| crystal | symmetry | experiment | method | result |
|---|---|---|---|---|
| Zn3Ga8O3N8HF | Pmn21 | - | HSE06+D3 | computed smallest direct band-gap energy E_g,dir 2.41 eV; computed electronic band gap E_g with SOC included 2.41 eV; energy above the lowest-energy combination of other phases 42 meV atom⁻¹ |
| orthorhombic Sn2GeO6 | Pbcn | - | HSE06 hybrid DFT | computed smallest direct band-gap energy E_g,dir 3.18 eV; computed electronic band gap E_g with SOC included 3.18 eV |
| cubic Ba2SrUO6 (barium strontium uranium oxide) | Fm-3m | - | HSE06 hybrid DFT | computed smallest direct band-gap energy E_g,dir 4.29 eV; theoretical density 6.58 g cm⁻³; energy above the lowest-energy combination of other phases 76 meV atom⁻¹ |
| trigonal (NH4)2W3(S2)6S | P31m | - | HSE06+D3 | computed smallest direct band-gap energy E_g,dir 2.67 eV; computed electronic band gap E_g with SOC included 2.57 eV; theoretical density 3.40 g cm⁻³; energy above the lowest-energy combination of other phases 135 meV atom⁻¹ |
| orthorhombic Mg2OSe | Pmmn | - | HSE06 hybrid DFT | computed smallest direct band-gap energy E_g,dir 3.62 eV; computed electronic band gap E_g with SOC included 3.55 eV |
| Ba4Be4Ge19 | R3c | - | r2SCAN meta-GGA | computed smallest direct band-gap energy E_g,dir 0.68 eV |
| monoclinic CdS2 (cadmium sulfide) | P2_1/c | - | HSE06 hybrid DFT | computed smallest direct band-gap energy E_g,dir 2.36 eV; computed electronic band gap E_g with SOC included 2.12 eV |
| LiMgPO4 | R3 | - | r2SCAN meta-GGA | computed smallest direct band-gap energy E_g,dir 5.89 eV |
| orthorhombic B11C12N9 | Fmm2 | - | HSE06 hybrid DFT | computed smallest direct band-gap energy E_g,dir 1.78 eV |
| monoclinic Li2In2GeSe6 | Cc | band gap = 2.3 eV | HSE06 hybrid DFT | computed smallest direct band-gap energy E_g,dir 2.14 eV; computed electronic band gap E_g with SOC included 2.06 eV |
| trigonal SrGe3SiO9 | P321 | - | HSE06 hybrid DFT | computed smallest direct band-gap energy E_g,dir 5.46 eV; computed electronic band gap E_g with SOC included 5.43 eV; theoretical density 4.53 g cm⁻³; energy above the lowest-energy combination of other phases 30 meV atom⁻¹ |
| orthorhombic Cd2ZnBeSe4 (cadmium zinc beryllium selenide) | Pmn2_1 | - | HSE06 hybrid DFT | computed smallest direct band-gap energy E_g,dir 2.19 eV; computed electronic band gap E_g with SOC included 2.11 eV |
| MgBe3Te4 | Pmc21 | - | HSE06 hybrid DFT | computed smallest direct band-gap energy E_g,dir 2.92 eV |
| hexagonal Mg4Se3S | P-6m2 | - | HSE06 hybrid DFT | computed smallest direct band-gap energy E_g,dir 3.53 eV; computed electronic band gap E_g with SOC included 3.31 eV |
| CuGaTeS | Cc | - | HSE06 hybrid DFT | computed smallest direct band-gap energy E_g,dir 1.62 eV; computed electronic band gap E_g with SOC included 1.54 eV |
| monoclinic Lu6Y4Te15 (lutetium yttrium telluride) | C2/m | - | HSE06 hybrid DFT | computed smallest direct band-gap energy E_g,dir 1.77 eV; computed electronic band gap E_g with SOC included 0.83 eV |
| orthorhombic CaPoO3 | Pnma | - | HSE06 hybrid DFT | computed smallest direct band-gap energy E_g,dir 4.53 eV |
| trigonal CaZn2P2 (calcium zinc phosphide) | P-3m1 | - | r2SCAN meta-GGA | computed smallest direct band-gap energy E_g,dir 1.42 eV |
| Nb2Mo2O11 | P21212 | - | HSE06 hybrid DFT | computed smallest direct band-gap energy E_g,dir 3.35 eV |
| orthorhombic intermetallic CsKPd | Pnma | - | r2SCAN meta-GGA | computed smallest direct band-gap energy E_g,dir 1.04 eV |
| cubic Cd3ZnTe4 (cadmium zinc telluride) | P-43m | - | HSEsol | computed smallest direct band-gap energy E_g,dir 1.64 eV; theoretical density 5.85 g cm⁻³; energy above the lowest-energy combination of other phases 7 meV atom⁻¹ |
| orthorhombic SrLaCuTe3 (strontium lanthanum copper telluride) | Pnma | - | HSE06 hybrid DFT | computed smallest direct band-gap energy E_g,dir 1.43 eV; computed electronic band gap E_g with SOC included 1.20 eV |
| monoclinic Cu2HgSiTe3S | Cm | - | HSE06 hybrid DFT | computed smallest direct band-gap energy E_g,dir 0.91 eV |
| monoclinic SrCu2SiSe4 | C2 | - | r2SCANh | computed smallest direct band-gap energy E_g,dir 1.82 eV; theoretical density 4.95 g cm⁻³ |